DFT results

C8H10Mn3N8O10 in P21/c
functional: r²SCAN+rVV10
maximum local spin magnetic moment μ_spin within a sphere: 4.23 Bohr magnetons
mean spin splitting ⟨ΔEs⟩ of the filled bands (topmost 1 eV): 0.014 eV
mean spin-splitting energy over the first 1 eV of the unoccupied bands: 0.010 eV
altermagnetic stabilisation energy, min E_other − min EAM: 0.4 meV per magnetic atom